Computed values

We ran r2SCAN+rVV10 on the removal of one surface atom as SiI2(g) on Si(111) with one H on every top Si atom after H→I exchange of 2.6 per nm² (1.15 nm² cell) (remark: not checked against measurements; an upper bound) and found that its removal energy (at the easiest site found, with any ligands taken from the surface) is 6.93 eV.